| Crystal | Space group | Theory | Result |
|---|---|---|---|
| NaLa2(CO3)3F | P-6m2 | r2SCAN | ⟨V_Bader⟩(Na) 8.0 Å^3; ⟨V_Bader⟩(La) 17.4 Å^3; ⟨V_Bader⟩(C) 3.2 Å^3; ⟨V_Bader⟩(O) 14.1 Å^3; ⟨V_Bader⟩(F) 14.8 Å^3 |
| LaMoO4F | P21/c | r2SCAN | distance to the convex hull 9 meV atom⁻¹; cohesive energy 6.18 eV atom⁻¹; crystallographic density D_x 4.70 g/cm³ |
| PtCu₁₅Au₄ | #123 | r2SCAN | worst-axis resistivity scaling figure of merit ρ_0 × λ 13.1 ×10⁻¹⁶ Ω m² |
| Ag₃AlS₃ | #14 | r2SCAN | NN Al–S separation 2.21 Å; NN Ag–S separation 2.50 Å |